First-principles data

Lu2NO (R-3m) by hybrid DFT (HSE06) → density of states within about 0.2 eV of the Fermi level 0.197 states/eV per atom, mean Fermi velocity 9.343 10⁵ m/s
Sr3STe2 (P-3m1) by DFT (PBEsol) → bulk modulus 41 GPa
Ti2CoAl3 (R-3m) by SevenNet-0 (machine-learned potential) → volume 14.9 Å³/atom
SbAuNiSn (P3m1) by DFT (PBEsol) → energy of formation -0.24 eV/atom
Nb3Te2 (I4/mmm), (001) plane strained biaxially by +2% by r2SCAN+rVV10 → density of states within about 0.2 eV of the Fermi level 0.508 states/eV per atom
zinc blende aluminum arsenide, pressurized to 6 GPa by DFT (PBEsol) → lattice constant a 5.548 Å, density 3.964 g/cm³, mean distance to the nearest neighbour 2.402 Å, shortest distance from As to its first shell of neighbours 2.402 Å, longest distance from As to its first shell of neighbours 2.402 Å, change in volume -6.882 %; vs experimental value: AlAs (cubic, F-43m) at ambient pressure: a = 5.66 Å (single crystal, 300 K); AlAs (zincblende, F-43m) at ambient pressure: density 3.7 g/cm³ (298 K)
HgZnTe2 (I-42d), pressurized to 4.5 GPa by MACE-MPA-0 (machine-learned potential) → lowest optical phonon at the zone centre (negative if imaginary) 17.55 cm⁻¹
MoGeP (P4/nmm) by HISS → volume 14.6 Å³/atom
half-Heusler ScPtSb, (110) plane strained biaxially by -1% by PET-MAD-S 1.6 (machine-learned potential) → energy relative to the unstrained cell 3.019 meV/atom, mean in-plane stress, positive in tension -2.245 GPa
Ti2MoAl5 (I4/mmm) by SCAN+rVV10 (remark: doubtful: it includes the strain energy of another functional's geometry) → energy of formation -0.34 eV/atom
Hf4InB2P (P-6m2), cell parameters taken from Nb4InB2P by DFT (PBEsol) → resistivity from phonons at 300 K (in the basal plane) 19.53 μΩ cm, resistivity from phonons at 300 K (along c) 184.5 μΩ cm, electron-phonon coupling constant λ 0.416, electrons' mean free path at 300 K 6.822 nm
CaC4S4 (I41/amd) by DFT (PBEsol) → energy of formation 0.05 eV/atom
Ge5Si3 (Cm), -2% biaxial strain in the (010) plane by hybrid DFT (HSE06) → theoretical band gap 0.77 eV
Sc2AgGa3 (Pmm2), at 16 GPa by DFT (PBEsol) (remark: without LO-TO splitting) → top optical phonon 307 cm-1
Ga3N2As (P63mc) by DFT (LDA) → energy of formation -0.32 eV/atom
SrSn4Se5 (Immm), -1% uniaxial strain along [010] by DFT (r2SCAN) → lattice constant a 4.307 Å, lattice constant b 6.016 Å, lattice constant c 21.57 Å, density 5.689 g/cm³, mean distance to the nearest neighbour 3.009 Å, shortest distance from Sr to its first shell of neighbours 3.008 Å